Relaxed structures from a DFT study of an O vacancy near the interface of ZrO2/SiO2 on Si(001)

They can include metastable forms and reference structures, such as a clean host or a free molecule. Learned potentials proposed many of the starting structures, and made any amorphous part.

A periodic cell (H4O129Si122Zr33, charge +1, net moment 1 μB), relaxed in r2SCAN:
288
Lattice="10.8885 0 0 0 10.8885 0 1.0815 -0.3679 38.1182" pbc="T T T"
O 2.837 2.768 0.195
O 8.309 8.186 0.15
Si 9.491 9.303 0.221
Si 4.003 3.905 0.311
Si 7.171 7.038 0.348
Si 1.566 1.777 0.44
Si 1.971 7.049 0.369
Si 4.058 9.415 0.389
Si 7.489 1.849 0.599
Si 9.172 3.615 0.608
Si 2.803 0.082 1.617
Si 0.221 8.165 1.554
Si 8.488 0.049 1.7
Si 5.651 2.828 1.686
Si 8.26 5.448 1.724
Si 5.623 8.229 1.689
Si 3.001 5.497 1.756
Si 0.079 2.809 1.884
Si 4.248 1.406 2.979
Si 9.74 6.82 2.974
Si 1.511 9.559 2.998
Si 7.023 9.598 3.012
Si 1.54 4.191 3.094
Si 6.916 4.17 3.144
Si 4.34 6.854 3.112
Si 9.763 1.325 3.2
Si 5.62 0.052 4.377
Si 2.91 2.764 4.397
Si 8.329 2.753 4.44
Si 0.175 5.526 4.445
Si 2.903 8.226 4.391
Si 8.379 8.197 4.368
Si 0.238 -0.024 4.503
Si 5.628 5.512 4.538
Si 1.587 1.397 5.801
Si 6.964 1.397 5.775
Si 4.24 4.114 5.805
Si 9.714 4.121 5.785
Si 1.549 6.876 5.777
Si 7.04 6.871 5.812
Si 9.715 9.524 5.797
Si 4.275 9.576 5.766
Si 8.344 0.028 7.123
Si 2.89 5.5 7.144
Si 2.938 0.044 7.177
Si 5.622 2.758 7.151
Si 11.084 2.756 7.151
Si 8.373 5.479 7.181
Si 5.645 8.222 7.156
Si 11.078 8.188 7.175
Si 4.301 1.406 8.538
Si 9.699 1.386 8.49
Si 1.548 4.141 8.506
Si 6.985 4.107 8.514
Si 4.278 6.834 8.503
Si 1.557 9.553 8.513
Si 7.013 9.575 8.517
Si 9.731 6.833 8.55
Si 5.679 0.05 9.895
Si 11.041 0.003 9.853
Si 8.333 2.73 9.881
Si 2.94 2.808 9.862
Si 5.632 5.469 9.886
Si 11.084 5.467 9.909
Si 2.936 8.202 9.882
Si 8.353 8.201 9.901
Si 1.549 1.4 11.096
Si 9.673 4.105 11.222
Si 1.573 6.84 11.243
Si 6.978 6.835 11.247
Si 4.344 9.552 11.221
Si 7.013 1.379 11.315
Si 4.304 4.125 11.298
Si 9.692 9.558 11.291
Si 2.954 0.104 12.435
Si 11.051 2.674 12.473
Si 2.951 5.532 12.639
Si 8.326 5.477 12.617
Si 11.095 8.191 12.611
Si 8.316 -0.021 12.732
Si 5.665 2.749 12.694
Si 5.672 8.198 12.67
Si 1.521 4.059 13.749
Si 1.659 9.62 13.773
Si 4.268 1.325 13.963
Si 9.776 1.337 13.961
Si 9.724 6.831 13.968
Si 7.003 4.132 14.07
Si 4.244 6.93 14.081
Si 6.994 9.498 14.195
Si 2.615 2.533 15.114
Si 10.931 5.199 15.12
Si 0.549 0.192 15.208
Si 8.719 2.974 15.244
Si 3.266 8.783 15.257
Si 5.084 10.418 15.281
Si 5.838 5.775 15.369
Si 8.239 7.859 15.514
O 1.554 1.404 15.638
O 9.835 4.097 15.705
O 7.05 6.781 15.79
H 0.836 5.829 16.197
O 3.056 3.337 16.448
O 8.175 2.194 16.567
O 11.194 10.246 16.596
H 5.359 -0.033 16.679
O 2.471 8.641 16.708
O 5.109 5.424 16.776
O 8.907 8.101 16.995
Si 1.279 9.36 17.577
O 6.48 3.566 17.925
Si 2.59 3.385 18.005
O 10.035 5.92 18.018
Si 7.863 2.732 18.071
O 1.068 3.986 18.102
Si 5.315 4.658 18.184
Si 9.782 7.506 18.247
O 11.219 8.251 18.263
O 9.233 3.486 18.535
O 2.673 1.898 18.603
O 3.827 4.211 18.68
Si 10.509 4.508 18.692
O 1.985 10.261 18.71
O 7.457 1.529 19.039
O 5.942 5.58 19.354
Si 2.087 0.75 19.567
O 9.001 7.737 19.67
O 0.588 1.246 19.956
O 6.662 10.097 20.026
Si 7.552 0.552 20.316
O 10.748 4.76 20.257
O 9.145 0.237 20.469
O 2.976 0.554 20.895
Si 6.403 5.195 20.867
Si 10.402 1.003 21.116
O 7.855 4.543 21.103
Si 9.219 7.995 21.269
Zr 5.997 8.816 21.369
O 5.331 4.137 21.504
O 6.391 6.658 21.581
O 10.424 8.934 21.588
O 7.116 1.204 21.719
O 3.298 5.726 21.747
O 10.038 2.392 21.931
Zr 9.742 4.449 21.882
O 4.155 8.212 21.977
O 9.348 6.594 22.131
O 7.885 8.6 22.084
O 2.897 3.115 22.212
O 1.566 7.632 22.247
Si 3.94 4.333 22.272
O 11.041 0.25 22.408
Si 3.041 7.142 22.468
O 5.355 10.311 22.642
Zr 3.207 0.998 22.826
O 11.329 4.787 23.208
Zr 0.703 9.189 23.197
Zr 7.61 6.629 23.415
O 2.588 9.933 23.365
Zr 6.614 0.851 23.626
O 4.925 1.959 23.684
O 1.641 1.773 23.816
O 3.895 4.553 23.929
O 6.504 5.001 23.949
Zr 10.455 1.494 24.046
O 8.89 4.852 24.004
O 8.444 1.981 24.105
O 3.368 7.153 24.133
O 5.912 7.607 24.137
Zr 1.883 3.794 24.227
Zr 4.46 9.177 24.22
Zr 10.453 5.995 24.827
O 11.491 7.799 24.773
O 8.75 7.441 24.888
O 10.669 10.582 24.866
O 6.287 10.13 24.965
Zr 5.06 5.916 25.105
O 3.771 0.289 25.166
Zr 7.563 3.604 25.177
O 11.001 3.055 25.338
O 1.405 5.429 25.561
O 6.614 1.664 25.656
Zr 4.565 2.206 25.843
O 2.726 3.003 26.001
O 5.627 4 26.069
Zr 2.171 7.265 26.129
O 3.75 8.713 26.113
O 6.725 6.259 26.472
O 3.789 5.973 26.659
O 9.795 5.954 26.708
O 8.621 9.744 26.675
Zr 6.825 -0.237 26.872
Zr 8.322 7.571 26.909
O 1.508 0.765 27.039
O 1.329 9.09 26.996
Zr 3.081 10.433 27.008
Zr 10.545 10.392 26.963
O 8.016 3.715 27.094
O 9.941 1.44 27.211
Zr 0.926 2.702 27.23
O 4.732 0.878 27.482
O 6.453 8.837 27.706
Zr 6.522 4.893 28.053
O 10.033 7.914 28.138
O 1.873 6.765 28.168
O 7.272 1.118 28.35
O 10.417 3.893 28.363
O 2.237 3.667 28.5
Zr 8.914 2.453 28.641
O 4.902 3.645 28.592
Zr 3.393 5.381 28.652
O 8.068 6.165 28.7
Zr 10.013 5.859 28.869
O 3.011 9.521 28.912
O 5.212 6.379 29.036
O 10.752 10.28 29.04
Zr 0.958 8.492 29.087
Zr 5.582 1.811 29.396
O 7.282 3.442 29.613
Zr 5.752 8.368 29.573
O 11.656 1.797 29.66
O 5.399 10.522 29.888
O 3.664 1.451 30.055
O 11.142 6.932 30.297
Zr 2.252 2.866 30.394
O 9.149 1.748 30.536
O 7.435 8.319 30.487
O 2.854 5.089 30.558
Zr 3.487 10.299 30.699
Zr 10.772 0.388 30.908
O 9.464 4.651 30.902
O 1.445 9.319 30.981
O 4.456 8.504 31.166
O 9.83 9.133 31.367
O 5.739 2.651 31.459
Zr 7.818 3.285 31.656
O 0.925 3.699 31.826
Si 8.313 8.717 31.769
O 1.929 0.866 31.867
Si 10.461 4.526 32.143
Zr 11.357 7.942 32.199
O 3.384 3.406 32.31
O 2.496 7.174 32.511
O 7.659 9.986 32.524
O 7.281 4.959 32.612
Zr 2.301 5.156 32.578
O 8.463 7.375 32.691
O 9.96 0.485 32.769
Si 4.755 2.699 32.756
O 11.127 5.868 32.784
O 7.65 1.757 32.91
O 3.252 9.895 33.007
Si 8.415 0.375 33.225
Si 2.761 0.533 33.24
O 4.252 1.211 33.179
Zr 4.154 8.075 33.245
O 9.717 3.627 33.297
Si 7.356 6.355 33.433
O 5.911 7.113 33.389
O 11.192 8.77 34.014
O 5.333 3.467 34.075
O 2.635 5.234 34.536
O 1.923 0.806 34.564
O 8.158 0.137 34.824
Si 9.964 3.488 34.941
O 3.529 7.62 35.083
O 11.488 2.932 35.281
O 8.756 2.591 35.511
O 9.701 4.981 35.501
Si 8.571 6.188 35.51
O 9.382 7.591 35.486
Si 10.875 8.21 35.493
O 3.428 2.62 35.596
Si 5.042 2.917 35.586
Si 2.533 6.449 35.601
Si 1.92 1.997 35.662
Si 7.737 1.348 35.796
O 6.138 1.705 35.753
O 1.028 7.014 35.786
O 5.376 3.914 36.846
O 10.965 9.256 36.774
O 7.812 6.127 36.981
O 1.815 1.312 37.135
O 2.837 5.864 37.097
O 8.069 0.859 37.294
H 5.757 9.62 37.283
H 10.766 3.638 37.401
O 4.059 7.896 38.073

A periodic cell (H4O129Si122Zr33), relaxed in r2SCAN:
288
Lattice="10.8885 0 0 0 10.8885 0 1.0815 -0.3679 38.1182" pbc="T T T"
O 8.255 8.103 0.146
O 2.815 2.729 0.154
Si 3.996 3.849 0.313
Si 9.41 9.246 0.261
Si 1.544 1.739 0.42
Si 1.948 7.029 0.405
Si 7.107 6.975 0.384
Si 4.037 9.381 0.419
Si 7.474 1.779 0.567
Si 9.132 3.566 0.595
Si 2.766 0.047 1.614
Si 0.181 8.13 1.554
Si 8.442 0.001 1.717
Si 5.632 2.756 1.658
Si 8.22 5.389 1.725
Si 2.985 5.452 1.744
Si 5.585 8.185 1.717
Si 10.94 2.764 1.857
Si 4.219 1.363 2.98
Si 9.703 6.773 2.976
Si 1.475 9.522 3.002
Si 6.983 9.556 3.039
Si 1.511 4.148 3.084
Si 6.884 4.103 3.14
Si 4.305 6.803 3.13
Si 9.74 1.285 3.195
Si 5.581 0.012 4.383
Si 2.882 2.728 4.385
Si 8.305 2.705 4.434
Si 0.149 5.483 4.434
Si 2.868 8.184 4.388
Si 8.351 8.153 4.369
Si 5.605 5.459 4.532
Si 0.211 10.83 4.501
Si 1.563 1.362 5.801
Si 6.936 1.357 5.778
Si 4.209 4.074 5.806
Si 9.688 4.081 5.783
Si 1.515 6.837 5.778
Si 7.014 6.825 5.813
Si 4.24 9.533 5.772
Si 9.687 9.487 5.798
Si 8.317 -0.009 7.118
Si 5.595 2.722 7.146
Si 11.06 2.721 7.143
Si 2.862 5.465 7.136
Si 5.619 8.181 7.148
Si 2.911 0.01 7.173
Si 8.351 5.441 7.175
Si 11.051 8.153 7.171
Si 4.276 1.372 8.539
Si 9.675 1.352 8.487
Si 1.522 4.108 8.505
Si 6.959 4.073 8.512
Si 4.25 6.8 8.502
Si 1.529 9.519 8.513
Si 6.987 9.539 8.516
Si 9.705 6.799 8.551
Si 11.017 -0.027 9.845
Si 5.657 0.018 9.887
Si 8.311 2.7 9.87
Si 2.917 2.778 9.854
Si 5.608 5.438 9.876
Si 11.061 5.436 9.904
Si 2.912 8.172 9.874
Si 8.33 8.17 9.895
Si 1.524 1.373 11.094
Si 9.649 4.076 11.22
Si 1.55 6.813 11.241
Si 6.952 6.806 11.244
Si 4.318 9.527 11.22
Si 6.993 1.352 11.31
Si 4.282 4.098 11.295
Si 9.67 9.53 11.288
Si 2.931 0.079 12.424
Si 11.029 2.65 12.464
Si 2.933 5.508 12.632
Si 8.304 5.452 12.605
Si 11.076 8.169 12.604
Si 8.298 -0.043 12.724
Si 5.646 2.724 12.684
Si 5.649 8.173 12.658
Si 1.501 4.034 13.744
Si 1.637 9.602 13.776
Si 4.247 1.304 13.955
Si 9.754 1.318 13.963
Si 9.702 6.809 13.96
Si 6.982 4.11 14.068
Si 4.226 6.907 14.08
Si 6.974 9.474 14.185
Si 2.601 2.513 15.102
Si 10.909 5.179 15.103
Si 0.533 0.181 15.2
Si 8.701 2.96 15.235
Si 3.251 8.765 15.247
Si 5.064 10.394 15.266
Si 5.824 5.759 15.354
Si 8.219 7.842 15.499
O 1.541 1.389 15.646
O 9.816 4.083 15.714
O 7.036 6.761 15.8
H 0.811 5.811 16.183
O 3.048 3.321 16.442
O 8.167 2.189 16.576
O 11.179 10.246 16.603
H 5.334 -0.058 16.667
O 2.467 8.644 16.715
O 5.096 5.412 16.771
O 8.891 8.094 16.988
Si 1.269 9.36 17.57
O 6.482 3.574 17.947
Si 2.585 3.381 17.993
O 10.02 5.922 18.03
Si 7.862 2.734 18.071
O 1.066 3.989 18.106
Si 5.307 4.66 18.178
Si 9.771 7.512 18.235
O 11.21 8.25 18.263
O 2.658 1.898 18.608
O 9.233 3.483 18.551
O 3.823 4.202 18.68
Si 10.505 4.51 18.684
O 1.963 10.258 18.724
O 7.456 1.538 19.054
O 5.927 5.592 19.352
Si 2.066 0.752 19.564
O 9 7.758 19.671
O 0.57 1.254 19.962
O 6.644 10.12 20.056
Si 7.536 0.577 20.336
O 10.751 4.764 20.255
O 9.125 0.256 20.515
O 2.953 0.57 20.902
Si 6.397 5.218 20.86
Si 10.394 1.025 21.132
O 7.851 4.573 21.114
Si 9.218 8.02 21.265
Zr 5.985 8.833 21.391
O 5.325 4.165 21.509
O 6.383 6.682 21.575
O 10.418 8.963 21.601
O 7.089 1.234 21.736
O 3.287 5.76 21.755
O 10.039 2.418 21.948
Zr 9.747 4.478 21.876
O 4.135 8.244 21.966
O 9.352 6.618 22.129
O 7.883 8.615 22.09
O 2.9 3.141 22.219
Si 3.934 4.367 22.272
O 1.55 7.655 22.271
O 11.042 0.28 22.424
Si 3.031 7.177 22.477
O 5.341 10.335 22.671
Zr 3.203 1.023 22.822
O 11.329 4.808 23.218
Zr 0.696 9.223 23.208
Zr 7.612 6.656 23.408
O 2.587 9.963 23.384
Zr 6.61 0.868 23.645
O 4.921 1.973 23.714
O 1.646 1.799 23.822
O 3.891 4.593 23.927
O 6.498 5.03 23.933
O 8.889 4.883 24.014
Zr 10.459 1.539 24.06
O 8.441 2.007 24.107
O 3.364 7.201 24.145
O 5.906 7.641 24.124
Zr 1.889 3.821 24.238
Zr 4.448 9.214 24.252
Zr 10.457 6.027 24.833
O 11.488 7.842 24.797
O 8.754 7.47 24.879
O 10.67 10.616 24.869
O 6.277 10.149 24.995
Zr 5.057 5.947 25.096
O 3.76 0.303 25.215
Zr 7.553 3.634 25.154
O 11.021 3.083 25.353
O 1.414 5.469 25.567
O 6.623 1.683 25.674
Zr 4.574 2.209 25.873
O 2.744 3.026 26.004
O 5.627 4.025 26.058
Zr 2.165 7.304 26.148
O 3.756 8.739 26.164
O 6.73 6.285 26.449
O 3.79 6.01 26.652
O 9.819 6.009 26.717
O 8.632 9.778 26.65
Zr 6.83 -0.224 26.897
Zr 8.33 7.6 26.901
Zr 10.55 10.423 26.947
O 1.521 0.786 27.035
O 1.327 9.129 27.035
O 8.034 3.755 27.064
Zr 3.08 10.453 27.065
O 9.968 1.474 27.194
Zr 0.969 2.737 27.262
O 4.766 0.869 27.507
O 6.523 8.833 27.734
Zr 6.533 4.915 28.027
O 1.901 6.84 28.201
O 10.019 7.967 28.157
O 10.442 3.945 28.35
O 7.318 1.135 28.36
O 2.296 3.747 28.471
Zr 8.937 2.506 28.598
O 4.945 3.63 28.581
Zr 3.387 5.463 28.656
O 8.064 6.193 28.68
Zr 10.009 5.896 28.903
O 5.237 6.379 29.014
O 2.898 9.614 29.037
Zr 0.898 8.532 29.15
O 10.654 10.343 29.069
Zr 5.648 1.868 29.396
O 0.912 1.882 29.541
O 7.326 3.489 29.6
Zr 5.809 8.316 29.592
O 5.456 10.483 29.883
O 3.761 1.482 30.07
O 11.133 6.972 30.292
Zr 2.382 2.942 30.379
O 9.282 1.896 30.501
O 2.936 5.088 30.562
O 7.411 8.122 30.599
Zr 3.635 10.322 30.744
Zr 10.924 0.514 30.801
O 9.547 4.703 30.907
O 1.066 9.401 31.065
O 4.511 8.465 31.179
O 5.838 2.601 31.457
Zr 7.918 3.311 31.634
O 1.993 0.889 31.809
O 1.035 3.694 31.817
Si 10.567 4.523 32.131
Si 7.818 8.461 32.126
O 3.491 3.387 32.312
Zr 11.29 7.926 32.345
O 9.319 7.987 32.324
O 7.548 10.031 32.373
O 9.946 0.174 32.543
O 2.51 7.173 32.479
O 7.27 4.989 32.555
Si 4.837 2.626 32.744
Zr 2.451 5.153 32.66
O 7.805 1.746 32.833
O 11.232 5.83 32.806
O 3.224 9.843 32.948
Si 8.435 0.294 33.105
O 4.291 1.129 33.102
O 6.767 7.687 33.129
Si 2.774 0.489 33.205
O 9.776 3.593 33.237
Zr 4.147 7.932 33.278
O 5.016 6.07 33.506
Si 6.672 6.061 33.604
O 5.444 3.324 34.082
O 11.273 8.735 34.156
O 1.913 0.819 34.498
O 2.446 5.22 34.62
O 8.204 0.062 34.714
Si 9.943 3.459 34.902
O 3.327 7.66 35.085
O 11.48 2.929 35.257
O 9.23 7.51 35.346
O 8.771 2.497 35.429
O 9.522 4.933 35.415
O 3.458 2.565 35.538
Si 8.373 6.124 35.496
Si 10.736 8.134 35.548
Si 1.923 1.987 35.629
Si 5.087 2.801 35.593
Si 7.783 1.237 35.742
O 6.17 1.57 35.746
Si 2.387 6.454 35.667
O 11.745 6.926 35.932
O 5.415 3.813 36.833
O 10.787 9.212 36.792
O 7.721 6.09 37.007
O 1.814 1.289 37.089
O 2.804 5.861 37.122
O 8.147 0.76 37.233
H 5.753 9.577 37.314
H 10.698 3.599 37.377
O 4.04 7.867 38.078

A periodic cell (H4O129Si122Zr33, charge +1, net moment 1 μB), relaxed in r2SCAN:
288
Lattice="10.8885 0 0 0 10.8885 0 1.0815 -0.3679 38.1182" pbc="T T T"
O 2.812 2.738 0.179
O 8.256 8.111 0.169
Si 9.413 9.251 0.247
Si 3.997 3.856 0.301
Si 1.541 1.745 0.41
Si 1.952 7.031 0.387
Si 7.109 6.978 0.37
Si 4.043 9.389 0.408
Si 7.477 1.785 0.552
Si 9.138 3.574 0.584
Si 2.77 0.053 1.613
Si 0.185 8.134 1.554
Si 8.444 0.008 1.716
Si 5.636 2.762 1.658
Si 8.225 5.392 1.724
Si 2.986 5.457 1.745
Si 5.588 8.19 1.715
Si 10.938 2.769 1.859
Si 4.222 1.369 2.973
Si 9.707 6.778 2.968
Si 1.478 9.528 2.995
Si 6.987 9.56 3.031
Si 6.886 4.109 3.135
Si 1.513 4.151 3.076
Si 4.306 6.811 3.123
Si 9.739 1.291 3.192
Si 5.585 0.018 4.384
Si 2.885 2.732 4.388
Si 8.305 2.712 4.44
Si 0.15 5.487 4.435
Si 2.869 8.192 4.391
Si 8.354 8.157 4.37
Si 5.605 5.464 4.532
Si 0.212 10.834 4.502
Si 1.564 1.366 5.797
Si 6.938 1.361 5.777
Si 4.212 4.079 5.803
Si 9.69 4.087 5.782
Si 1.517 6.84 5.774
Si 7.014 6.829 5.809
Si 4.243 9.54 5.769
Si 9.69 9.491 5.795
Si 8.319 -0.006 7.123
Si 11.062 2.725 7.149
Si 2.865 5.469 7.142
Si 2.913 0.014 7.178
Si 5.597 2.726 7.151
Si 8.352 5.446 7.18
Si 5.62 8.186 7.152
Si 11.052 8.156 7.175
Si 4.277 1.376 8.539
Si 9.676 1.356 8.488
Si 1.524 4.112 8.506
Si 6.961 4.077 8.512
Si 4.253 6.804 8.502
Si 1.532 9.523 8.512
Si 6.988 9.542 8.517
Si 9.706 6.804 8.551
Si 5.658 0.022 9.895
Si 11.019 -0.024 9.852
Si 8.312 2.703 9.879
Si 2.918 2.782 9.863
Si 5.61 5.443 9.885
Si 11.062 5.441 9.91
Si 2.914 8.176 9.881
Si 8.331 8.174 9.903
Si 1.526 1.375 11.097
Si 9.651 4.081 11.223
Si 1.552 6.817 11.242
Si 6.955 6.809 11.248
Si 4.322 9.528 11.222
Si 6.993 1.355 11.314
Si 4.284 4.101 11.299
Si 9.671 9.534 11.291
Si 2.933 0.082 12.437
Si 11.031 2.653 12.475
Si 2.934 5.513 12.639
Si 8.306 5.454 12.619
Si 11.077 8.171 12.612
Si 8.299 -0.042 12.732
Si 5.647 2.728 12.695
Si 5.652 8.177 12.67
Si 1.502 4.041 13.747
Si 1.639 9.601 13.778
Si 4.249 1.307 13.962
Si 9.756 1.319 13.965
Si 9.705 6.812 13.966
Si 6.983 4.111 14.076
Si 4.225 6.914 14.083
Si 6.976 9.478 14.192
Si 2.601 2.521 15.115
Si 10.914 5.184 15.118
Si 0.534 0.18 15.213
Si 8.703 2.957 15.251
Si 3.251 8.77 15.262
Si 5.069 10.402 15.279
Si 5.822 5.763 15.37
Si 8.225 7.845 15.513
O 1.539 1.394 15.638
O 9.819 4.083 15.706
O 7.039 6.764 15.79
H 0.819 5.816 16.193
O 3.045 3.33 16.446
O 8.171 2.183 16.582
O 11.183 10.243 16.605
H 5.346 -0.05 16.677
O 2.466 8.645 16.719
O 5.088 5.426 16.778
O 8.896 8.096 16.991
Si 1.27 9.361 17.587
O 6.485 3.586 17.916
Si 2.584 3.384 18.005
O 10.021 5.921 18.021
Si 7.858 2.739 18.079
O 1.064 3.992 18.103
Si 5.309 4.664 18.186
Si 9.772 7.508 18.247
O 11.212 8.246 18.265
O 9.233 3.486 18.544
O 2.658 1.897 18.602
O 3.825 4.203 18.681
Si 10.505 4.513 18.694
O 1.968 10.262 18.726
O 7.434 1.553 19.06
O 5.936 5.592 19.351
Si 2.071 0.757 19.575
O 8.996 7.756 19.671
O 0.575 1.259 19.963
O 6.643 10.123 20.052
Si 7.533 0.579 20.338
O 10.751 4.774 20.257
O 9.127 0.269 20.49
O 2.962 0.574 20.904
Si 6.403 5.224 20.866
Si 10.39 1.031 21.129
O 7.856 4.575 21.108
Si 9.22 8.026 21.268
Zr 5.986 8.842 21.399
O 5.328 4.171 21.507
O 6.39 6.691 21.572
O 10.426 8.967 21.582
O 7.097 1.23 21.741
O 3.29 5.763 21.752
O 10.038 2.425 21.941
Zr 9.747 4.483 21.885
O 4.135 8.248 21.958
O 9.354 6.624 22.13
O 7.889 8.626 22.091
O 2.905 3.144 22.218
Si 3.937 4.372 22.272
O 1.552 7.659 22.267
O 11.028 0.282 22.422
Si 3.033 7.181 22.473
O 5.336 10.346 22.674
Zr 3.211 1.029 22.83
O 11.332 4.814 23.216
Zr 0.696 9.226 23.202
Zr 7.615 6.666 23.411
O 2.584 9.968 23.381
Zr 6.612 0.872 23.651
O 4.926 1.982 23.718
O 1.644 1.803 23.816
O 3.892 4.599 23.927
O 6.501 5.039 23.931
O 8.892 4.888 24.011
Zr 10.459 1.542 24.06
O 8.441 2.015 24.106
O 3.366 7.207 24.142
O 5.906 7.651 24.118
Zr 1.891 3.825 24.236
Zr 4.445 9.22 24.253
Zr 10.459 6.031 24.834
O 11.49 7.846 24.792
O 8.758 7.477 24.879
O 10.671 10.62 24.868
O 6.276 10.153 24.996
Zr 5.058 5.954 25.093
O 3.759 0.311 25.209
Zr 7.555 3.64 25.153
O 11.022 3.09 25.35
O 1.416 5.473 25.567
O 6.626 1.687 25.677
Zr 4.577 2.217 25.876
O 2.744 3.03 26.002
O 5.629 4.032 26.055
Zr 2.165 7.31 26.145
O 3.756 8.745 26.163
O 6.732 6.29 26.446
O 8.633 9.783 26.649
O 3.791 6.016 26.651
O 9.82 6.012 26.717
Zr 6.83 -0.222 26.898
Zr 8.33 7.605 26.9
Zr 10.549 10.429 26.943
O 1.519 0.792 27.035
O 1.325 9.134 27.032
O 8.035 3.759 27.064
Zr 3.078 10.459 27.061
O 9.968 1.48 27.19
Zr 0.968 2.743 27.256
O 4.765 0.871 27.506
O 6.526 8.832 27.733
Zr 6.532 4.919 28.023
O 1.899 6.843 28.198
O 10.019 7.969 28.158
O 7.319 1.137 28.36
O 10.442 3.948 28.35
O 2.295 3.751 28.47
Zr 8.936 2.509 28.594
O 4.945 3.629 28.573
Zr 3.385 5.467 28.65
O 8.063 6.195 28.679
Zr 10.008 5.9 28.899
O 5.236 6.38 29.013
O 2.896 9.616 29.033
Zr 0.898 8.537 29.144
O 10.652 10.347 29.067
Zr 5.647 1.87 29.39
O 0.911 1.884 29.543
O 7.323 3.49 29.598
Zr 5.812 8.316 29.588
O 5.453 10.479 29.877
O 3.762 1.483 30.073
O 11.132 6.977 30.295
Zr 2.383 2.943 30.374
O 9.278 1.899 30.503
O 2.937 5.091 30.561
O 7.415 8.127 30.598
Zr 3.634 10.322 30.736
Zr 10.923 0.517 30.797
O 9.545 4.705 30.909
O 1.069 9.405 31.062
O 4.514 8.465 31.18
O 5.84 2.6 31.457
Zr 7.918 3.31 31.627
O 1.994 0.892 31.811
O 1.036 3.698 31.815
Si 10.568 4.526 32.128
Si 7.819 8.469 32.123
O 3.491 3.39 32.313
Zr 11.289 7.927 32.33
O 9.319 7.997 32.332
O 7.545 10.038 32.373
O 9.948 0.178 32.545
O 2.511 7.176 32.478
O 7.275 4.989 32.556
Zr 2.45 5.156 32.648
Si 4.837 2.628 32.739
O 7.807 1.754 32.845
O 11.231 5.833 32.806
O 3.229 9.846 32.95
Si 8.437 0.299 33.101
O 4.292 1.137 33.116
O 6.769 7.691 33.127
Si 2.776 0.491 33.202
O 9.782 3.595 33.24
Zr 4.15 7.937 33.266
O 5.019 6.073 33.508
Si 6.673 6.066 33.593
O 5.444 3.329 34.079
O 11.284 8.732 34.153
O 1.917 0.821 34.5
O 2.445 5.218 34.617
O 8.208 0.063 34.714
Si 9.945 3.463 34.897
O 3.333 7.663 35.087
O 11.48 2.933 35.269
O 8.778 2.502 35.443
O 9.524 4.935 35.422
O 9.236 7.512 35.358
Si 8.375 6.126 35.482
Si 10.745 8.132 35.538
Si 1.923 1.992 35.621
O 3.46 2.569 35.555
Si 5.088 2.805 35.583
Si 7.785 1.242 35.732
Si 2.393 6.457 35.653
O 6.173 1.578 35.754
O 11.754 6.932 35.949
O 5.415 3.816 36.832
O 10.788 9.215 36.789
O 7.723 6.095 37.004
O 1.812 1.295 37.09
O 2.813 5.86 37.115
O 8.142 0.759 37.231
H 5.758 9.585 37.305
H 10.72 3.62 37.378
O 4.044 7.873 38.087
